Calculated properties

compound & symmetry & theory & remark & highest optical phonon frequency at Γ [cm⁻¹] \\
\hline
NiSrH$_6$ & R$\bar{3}$m, no. 166 & MACE-MPA-0+D3(BJ) (machine-learned potential) & without LO-TO splitting & 1884 \\
tristrontium aluminate & I4/mmm, no. 139 & MACE-MPA-0 (machine-learned potential) & without LO-TO splitting & 706 \\
AuPd$_3$Fe & C2/c, no. 15 & MACE-MPA-0 (machine-learned potential) & without LO-TO splitting & 202 \\
RuLaSbO$_6$ & P312, no. 149 & PBEsol & without LO-TO splitting & 664 \\
LaRu2GeSi & I4mm & PET-MAD-S 1.6 (machine-learned potential) & without LO-TO splitting & 342 \\
MgGe2I6 & C2/m & rVV10 & without LO-TO splitting & 215 \\
FeZr$_3$N & Cmcm, no. 63 & PET-OMat-S (machine-learned potential) & without LO-TO splitting & 456 \\
ZrNi2Ge3 & I4/mmm & PBEsol & without LO-TO splitting & 337 \\
InCuLu & P$\bar{6}$2m, no. 189 & PBEsol & without LO-TO splitting & 194 \\
SnHfSSe$_3$ & Pm, no. 6 & rVV10 & without LO-TO splitting & 301 \\
Sc$_3$Te$_2$Se$_2$ & C2/m, no. 12 & MACE-MPA-0 (machine-learned potential) & without LO-TO splitting & 212 \\
PdRhLaSi$_2$ & I$\bar{4}$m2, no. 119 & PBEsol & without LO-TO splitting & 344 \\